[r2SCAN+rVV10 with HSE06 band edges] W(100) [Im-3m] on a HfO2(001) [P42/nmc] substrate (remark: this method failed a lab check: a barrier's change between two metals on one substrate): electron barrier = 1.78 eV, hole barrier = 4.52 eV
[r2SCAN+rVV10 with HSE06 band edges] SrSn(001) [Cmcm] on a NaF(100) [Fm-3m] substrate, fit 2 (remark: this method failed a lab check: a barrier's change between two metals on one substrate): electron barrier = 2.55 eV, hole barrier = 6.28 eV
[r2SCAN+rVV10 with HSE06 band edges] SrNbO3(010) [Pnma] on a CaS(100) [Fm-3m] substrate (remark: this method failed a lab check: a barrier's change between two metals on one substrate): electron barrier = 0.696 eV, hole barrier = 2.70 eV
[r2SCAN+rVV10 with HSE06 band edges] P63/mmc Co(10-11) on P3121 BeF2(10-10) (remark: this method failed a lab check: a barrier's change between two metals on one substrate): electron barrier = 3.93 eV, hole barrier = 7.13 eV
[r2SCAN+rVV10 with HSE06 band edges] LaMg3(100) [Fm-3m] on a CaO(100) [Fm-3m] substrate (remark: this method failed a lab check: a barrier's change between two metals on one substrate): electron barrier = 0.808 eV, hole barrier = 4.50 eV
[r2SCAN with HSE06 band edges] BeTe(110) contacted by Co2Si (remark: this method failed a lab check: a barrier's change between two contacts on one III–V crystal; this method failed a lab check: a barrier's change between two nitrides or other such compounds on Si or Ge): electron barrier = 1.60 eV, hole barrier = 0.809 eV
[r2SCAN+rVV10 with HSE06 band edges] Mg2SiO4(100) (olivine structure) covered by Rh(001): electron barrier = 3.61 eV
[r2SCAN+rVV10 with HSE06 band edges] Nd(0001) [P63/mmc] on a CaO(100) [Fm-3m] substrate (remark: this method failed a lab check: a barrier's change between two metals on one substrate; 4f levels left out): electron barrier = 1.05 eV, hole barrier = 4.26 eV
[r2SCAN+rVV10 with HSE06 band edges] Pt2B(0001) [P63/mmc] on a WSe2(0001) [P63/mmc] substrate (remark: this method failed a lab check: a barrier's change between two metals on one substrate): electron barrier = 0.870 eV, hole barrier = 0.546 eV
[r2SCAN+rVV10 with HSE06 band edges] ScAl3(100) [Pm-3m] on a CaSnO3(010) [Pnma] substrate (remark: this method failed a lab check: a barrier's change between two metals on one substrate): electron barrier = 0.682 eV, hole barrier = 3.53 eV
[r2SCAN with HSE06 band edges] IrO2 on Ge(001) (remark: this method failed a lab check: a barrier's change between two nitrides or other such compounds on Si or Ge): electron barrier = 0.759 eV, hole barrier = -0.107 eV
[r2SCAN with hybrid band edges] amorphous AlLuO3 on GaN (remark: a learned potential made the glass; this method failed a lab check: barrier for electrons): electron barrier = 1.91 eV
[r2SCAN+rVV10 with HSE06 band edges] Cu(111) [Fm-3m] on a HfSiO4(100) [I41/amd] substrate (remark: this method failed a lab check: a barrier's change between two metals on one substrate): electron barrier = 2.69 eV, hole barrier = 4.60 eV
[r2SCAN+rVV10 with HSE06 band edges] Sn(100) [I41/amd] on a C(111) [Fd-3m] substrate (remark: this method failed a lab check: a barrier's change between two metals on one substrate): electron barrier = 4.13 eV, hole barrier = 1.18 eV
[r2SCAN+rVV10 with HSE06 band edges] FeRh(110) [Pm-3m] on a ZnS(110) [F-43m] substrate (remark: this method failed a lab check: a barrier's change between two metals on one substrate): electron barrier = 1.07 eV, hole barrier = 2.34 eV
[r2SCAN with HSE06 band edges] Ti3SiC2 on CdSe(10-10) (remark: this method failed a lab check: a barrier's change between two contacts on one III–V crystal; this method failed a lab check: a barrier's change between two nitrides or other such compounds on Si or Ge): electron barrier = -0.323 eV, hole barrier = 1.74 eV